Simulation summary

Calculations on a neutral Si vacancy in chalcopyrite MgSiN2 (space group I-42d) (32-atom cell, from the pure elements) with rSCAN (remark: doubtful: it includes the strain energy of another functional's geometry) yield a defect formation energy of 11.25 eV. With HSE06@PBE, we obtain for a free-standing 2D crystal of ordered Mg₀.₅Zn₀.₅I₂ (space group P2/m) (2-layer) a calculated Eg of 2.91 eV. With DFT (PBE), we obtain for LiAlSiGeO₆ (space group C2) a V/N of 10.6 Å3/atom. With vdW-DF2, we obtain for the neutral V_S defect (site 3 of 3) in ordered WS₁.₅Se₀.₅ (space group P3m1) (24-atom supercell, elemental reference states) (remark: doubtful: it includes the strain energy of another functional's geometry) a defect formation energy of 2.49 eV. Calculations on the Cu_Pb defect in ordered PbHf₀.₅Ti₀.₅O₃ (space group I4mm) (1 in every 8 substituted) with DFT (r2SCAN) yield a lattice constant a of 5.718 Å, a cell length c of 8.167 Å, an avg. dopant–NN distance (8 neighbors) of 2.438 Å and a per-atom volume change ΔV/V0 of -0.218 %. In the lab, SiO2 (amorphous) shows an ionisation energy of 9.4 eV. Calculations on the alpha-quartz SiO₂(0001) surface (d_slab = 7.3 Å) with DFT (PBEsol) yield an E_vac − E_VBM of 8.50 eV. Calculations on a sheet of Ga2TeSe (space group R3m) (4 layers) with r²SCAN+D3(BJ)-ATM (remark: doubtful) yield an EA of 3.65 eV. With PBE+D3(BJ), we obtain for the ordered In₀.₅Ga₀.₅P(112̄0) surface (space group P3m1) (d_slab = 8.0 Å) (remark: doubtful: it includes the strain energy of another functional's geometry) a surface energy of 0.75 J m-2.